Compound; System; Functional; Remark; net Mo growth per cycle at 100 °C [atoms/nm²]; net Mo growth per cycle at 300 °C [atoms/nm²]; net Mo growth per cycle at 400 °C [atoms/nm²]
thermal ALD of Mo on Mo(111) using MoO2Cl2 and CH3OH; doses: 10 Pa for 2 s then 100 Pa for 10 s, with 5 s purges; a mean-field microkinetic model on optB88-vdW//rev-vdW-DF2 (worse than guessing on published processes); "this model missed its lab check; no growth of Mo, with solid MoO2 favoured; that may be false, as this functional puts deposition too far uphill"; 0.00; 0.00; 0.00